| Formula | Case | Theory | Remark | Free-surface segregation energy from a substitutional site in bulk TiSi2 (negative if bound) (solute on the TiSi2 fracture surface) [eV] |
|---|---|---|---|---|
| substitutional Ta on a Ti site at the C54 TiSi2(001)/Si-terminated 3C-SiC(111) coincidence interface | one solute atom per 0.59 nm², matched at 3:7 surface cells, rotated by 10.7°, SiC strained by 1.6% and 1%, with a the shortest axis and c the longest | r2SCAN | not checked against measurements; an idealized interface, with no sites tried inside the SiC | 0.17 |